Computed values

- transition state of the gas-phase protolysis Rh(Me-amd)(CO)2 + PH3 → Rh(PH2)(CO)2 + HMe-amd, singlet path; HMe-amd: N,N'-dimethylacetamidine, Me-amd: N,N'-dimethylacetamidinate: ωB97X-D3(BJ) Rh-N distance (breaking bond) 2.09 Å, Rh-N Mayer bond order (breaking bond) 0.39, H-P distance (breaking bond) 1.53 Å, H-P Mayer bond order (breaking bond) 0.77, Rh-P distance (forming bond) 2.32 Å, Rh-P Mayer bond order (forming bond) 0.74
- S penetration into stepped Mo(321), 1.8 S·nm⁻², most stable surface site → most stable 2.15–4.3 Å subsurface site: rev-vdW-DF2 (remark: not checked against measurements; rough, as the saddle is mainly a motion of other atoms; the saddle leads to a state with a displaced host atom) zero-point correction to the barrier 0 eV, rate prefactor (300 °C) 2.9e+12 s⁻¹
- amorphous In-Ga-Zn-O (In:Ga:Zn = 5:1:6), Zn atom (bonded to 5 O; to 4 O without the defect; 2.64 Å from the defect) at interstitial H (charge -1; as a hydroxyl; nearest metals Zn at 2.3 Å, Zn at 2.6 Å, In at 2.7 Å, In at 2.9 Å and In at 2.9 Å): HSE06 on r2SCAN geometries (remark: such values missed their lab check; a learned potential made the glass; it may ionize in a larger cell; metals trap two of the electrons, and in HSE06 such forms are almost never as stable as charge +1; includes a lasting rearrangement of the glass) quadrupole coupling C_Q of ⁶⁷Zn 10.7 MHz
- a shorted capacitor of polar (Pca21) ZrO2 (001) between N-ended WN(0001) electrodes, 8 cation planes thick, NiAs-type WN strained to fit the film, abrupt single-domain model, polarization counted from cubic fluorite: PBEsol on r2SCAN+rVV10 geometries (remark: the same calculation in r2SCAN+rVV10 missed its lab check; the electrode is strained by up to 6.8%; an electrode reconstructed; includes any change in the interface's bonding) change in the electron barrier on polarization switching (pointing away from the electrode minus toward it) -1.97 eV
- amorphous SiO2 with 1.4 free OH per nm², top Si atom (originally bonded to 4 O) carrying 3 OCH3 (the surface has 3 H on its O atoms), 1.45 nm² cell: r2SCAN+rVV10 (remark: a state may be metastable; another Si also takes a fifth neighbour, which the equation doesn't show; one patch of a glass that a learned potential made; the site is in a strained three-membered ring; the surface is metastable, as it has a lower form) outward displacement of the Si atom 1.58 Å
- GaP (F-43m) with a substitutional silicon concentration of 1.5×10²¹ cm⁻³ (6.25% of the phosphorus sublattice), periodically doped with neutral impurities, r2SCAN cell parameters from before doping, excluding SOC: TASK on r2SCAN geometries (remark: the same calculation in HSE06 missed its lab check) optical effective mass (undoped host with as many holes in rigid bands) 0.461 m_e, unscreened plasma energy (undoped host with as many holes in rigid bands) 2.15 eV
- MgZnO$_2$ in space group Pmc2₁ with 3.12% Sn substitution on the Zn sublattice, 6.6×10²⁰ cm⁻³, chemically ordered alloy, periodic neutral impurities, r2SCAN lattice of the undoped host, spin-orbit coupling neglected: TASK on r2SCAN geometries (remark: not checked against measurements) shift of the valence band edge on doping (aligned at the host's cores) -0.013 eV, spectral weight kept by the valence band edge 95 %, share of the valence band edge on Sn 0.0 %
- NiF$_2$(s) [P42/mnm], etch reaction NiF2(s) + 2 H(Me2amd)(g) → Ni(Me2amd)2(g) + 2 HF(g) (Me2amd = N,N'-dimethylacetamidinate): r2SCAN+rVV10 overall reaction energy per atom removed 2.71 eV
- wurtzite GaN [P63mc], Al on Ga's site next to In on Ga's site, charge 0: r2SCAN Bader charge of N (one atom 3.6 Å from the defect's centre) -1.62 e, Bader charge of Ga (mean over 4 atoms 4.2 Å from the defect's centre) 1.61 e, Bader charge of Ga (one atom 4.8 Å from the defect's centre) 1.61 e
- cubic In$_2$O$_3$, cadmium atom occupying an indium lattice site, charge 0, spin 1/2, on the In site with 6 O at a mean 2.19 Å, about C2 symmetry, nucleus: In with 6 O at 2.13 to 2.24 Å, 2.24 Å from the atom with the most spin, mean of 2 alike: DD-PBE0 on HSE06 geometries (remark: the sign means little, as η is near 1) quadrupole coupling eQVzz/h of ¹¹⁵In 98.9 MHz
- a shorted capacitor of polar (Pca21) ZrO2 (111) between Ru(0001) electrodes, 6 cation planes thick, hcp Ru strained to fit the film, abrupt single-domain model, polarization counted from cubic fluorite, with 1 O removed for each outermost cation at its top interface, polarized away from the top interface: PBEsol with a finer k-mesh on r2SCAN+rVV10 geometries (remark: the same calculation in HSE06 missed its lab check) electron barrier (interface that the polarization points away from) 1.20 eV, electron barrier (interface that the polarization points toward) 1.53 eV, hole barrier (interface that the polarization points away from) 2.60 eV, hole barrier (interface that the polarization points toward) 2.27 eV
- gas-phase reaction Ru(NH$_2$)$_2$F$_3$ + NH$_3$ → Ru(NH$_2$)$_3$F$_2$ + HF: ωB97M-V//ωB97X-D3(BJ) (remark: this method missed its lab check on activation energies) activation enthalpy at 298 K (from separated reactants, doublet path) 3.9 kJ/mol
- hexagonal La2O3 [P-3m1], F on O's site next to Sr on La's site, charge +1, spin 1/2, on the O site with 6 La at a mean 2.73 Å, about C1 symmetry, nucleus: O with 5 La at 2.79 to 2.83 Å, 1 Sr at 2.83 Å and 6 O at 2.98 to 3.19 Å, with the most spin: PBEsol on HSE06 geometries (remark: a lower, rearranged state exists) isotropic ¹⁷O hyperfine coupling a -15.0 MHz, axial ¹⁷O hyperfine coupling b (A∥ = a + 2b) -64.5 MHz, quadrupole coupling eQVzz/h of ¹⁷O -7.79 MHz, net spin on the atom (in its Voronoi cell) 0.469 electrons
- am-Ga$_2$O$_3$, O atom (bonded to 3 Ga at 1.84 to 2.04 Å) (the higher in coupling of 2 such), melt-quench model no. 7, without defects: LAK on r2SCAN geometries (remark: such values missed their lab check; a learned potential made the glass) quadrupole coupling C_Q of ¹⁷O 6.44 MHz
- gas-phase ligand exchange CpMo(CO)2(allyl) + SiH$_2$Cl$_2$ → CpMo(CO)2H + SiHCl$_2$CH$_2$CHCH$_2$: PW6B95-D3(BJ)//ωB97X-D3(BJ) (remark: not checked against measurements) reaction enthalpy at 298 K 133.1 kJ/mol
- orthorhombic (Pca2_1) ZrO$_2$(001) ferroelectric capacitor with W(110) electrodes at zero bias, 8 cation planes thick, bcc W strained to fit the film, abrupt single-domain model, polarization counted from cubic fluorite, with 1/2 O added for each outermost cation at its top interface, polarized toward the top interface: RPBE on r2SCAN+rVV10 geometries (remark: the same calculation in HSE06 missed its lab check) electron barrier (interface that the polarization points away from) 1.34 eV, electron barrier (interface that the polarization points toward) 1.09 eV, hole barrier (interface that the polarization points away from) 2.62 eV, hole barrier (interface that the polarization points toward) 2.86 eV
- dissociation of adsorbed SiCl2SiCl3 into adsorbed SiCl3 and SiCl2 on Ni/Si-terminated NiSi(010) (lattice parameters b < a < c): rev-vdW-DF2 (remark: the saddle has no imaginary mode on a rigid slab) Si-Si distance in the transition state (breaking bond) 2.79 Å, net Bader charge on the adsorbate in the transition state -0.86 e, zero-point correction to the forward barrier -0.02 eV
- wurtzite AlN, magnesium atom occupying an aluminum lattice site paired with a hydrogen interstitial, total spin moment of 0 μB in the 0 charge state and 1 μB in the -1 charge state, with a metastable structure in the -1 charge state: DD-r2SCAN (remark: one charge is never the lowest (negative U); one vibration describes it poorly; from an extrapolated curve; such barriers missed their lab check, and real ones can be far lower) Marcus capture barrier (electron capture at charge 0) 0.32 eV
- amorphous InZnO_x (In/Zn = 2/1), In atom (bonded to 6 O; to 5 O without the defect; 3.40 Å from the defect) at an O vacancy holding one H (charge +1; as H on metal; the missing O was bonded to 1 In and 2 Zn; nearest metals Zn at 1.9 Å, In at 1.9 Å, Zn at 2.4 Å, In at 3.4 Å and In at 3.5 Å): r2SCAN (remark: such values missed their lab check, which had only other elements; a learned potential made the glass) quadrupole coupling C_Q of ¹¹⁵In -260 MHz, field-gradient asymmetry η 0.60
- hydroxyl-terminated bixbyite Y$_2$O$_3$(111) with 3.1 bridging OH groups per square nanometer, surface Y atom (bonded to 5 O, and to N of the adsorbate; 1.3 Å below the adsorbate-free surface's top heavy atom; one of 2 alike) beside the adsorbed product of the step O-H* + Ti(NMe2)4 → O-Ti(NMe2)3* + HNMe2, areal coverage of 0.52 per square nanometer: r2SCAN ΔSCF on r2SCAN+rVV10 geometries (remark: its lab check passed, but had no case like this; its calibration, in a metal, may not carry over; the product may have lower forms; less sure for a transition metal in a compound) core-level Y 3d5/2 binding energy (from the vacuum level of the adsorbate-free surface, calibrated to one measured line) 160.05 eV
- amorphous Ga-Zn oxide (Ga:Zn = 1:5), Ga atom (bonded to 4 O; 3.74 Å from the defect) at an O vacancy with one H 2.4 Å away (charge -1; as H on metal; the missing O was bonded to 4 Zn; the metals nearest to the vacant site are Zn at 1.6 Å, Zn at 1.6 Å, Zn at 1.8 Å, Zn at 2.3 Å and Zn at 3.2 Å): r2SCAN (remark: such values missed their lab check; a learned potential made the glass; the structure isn't a minimum in HSE06; it may ionize in a larger cell; metals trap two of the electrons, and in HSE06 such forms are almost never as stable as charge +1) quadrupole coupling C_Q of ⁷¹Ga 21.9 MHz, field-gradient asymmetry η 0.76
- CH$_3$OH(ad) → CH$_2$OH(ad) + H(ad) on Cp/Ru(0001) (Cp precoverage 1.3 × 10¹⁴ cm⁻²), supercell area of 1.59 nm²: optB88-vdW//rev-vdW-DF2 (remark: the same calculation in rev-vdW-DF2 missed its lab check on clean surfaces' barriers; any barrier to entering the layer is left out) energy of the transition state relative to the gas-phase reactant 0.09 eV
- TiO$_2$ (anatase, 24 f.u.) with 2 of the Ti sites occupied by Ga and 1 of the O sites vacant, lowest-energy configuration found, zero stress, SG Pm, ideal anatase axes a ≤ b, single-domain, 0 K, strain held fixed: LDA (remark: the same calculation in r2SCAN+rVV10 missed its lab check) mean static permittivity 37.6, static permittivity along a 40.9, static permittivity along b 47.6, static permittivity along c 24.3
- Si migration at Rh(110) (toward the bulk), 1.6 Si·nm⁻², most stable surface site → most stable 2.15–4.3 Å subsurface site: BEEF-vdW + harmonic transition-state theory on rescaled rev-vdW-DF2 geometries and vibrations (remark: not checked against measurements; a whole plane shifted sideways, so it may depend on the slab's size; the saddle leads to a state with a displaced host atom) log10 of the rate constant in s⁻¹ (200 °C) -25.1, log10 of the rate constant in s⁻¹ (300 °C) -18.6, log10 of the rate constant in s⁻¹ (400 °C) -14.0